compound & symmetry & theory & bulk modulus [GPa] \\
\hline
Al7P4As3 & No. 146 & r2SCAN & 85 \\
PdPt3Si4 & Pm & r2SCAN & 183 \\
AuAg3In8 & No. 221 & PBEsol & 59 \\
InAl2As3 & No. 31 & PBEsol & 66 \\
In2SnSiO6 & No. 157 & MACE-MPA-0 (machine-learned potential) & 66 \\
Rb3AuBr2 & No. 71 & MACE-MPA-0 (machine-learned potential) & 13 \\
Mg4PdZn2 & No. 166 & PET-OMat-S (machine-learned potential) & 51 \\
Mg5La6Ag & No. 65 & PBEsol & 39 \\
NaBaAgSnS4 & I-4 & PBEsol & 40 \\
NaAg3ZrS4 & No. 215 & HSE06 & 31 \\
Li10CuAgO8 & No. 12 & SevenNet-l3i5+D3(BJ) (machine-learned potential) & 80 \\
Ag2SnSe3 & No. 44 & PET-OMat-S (machine-learned potential) & 43 \\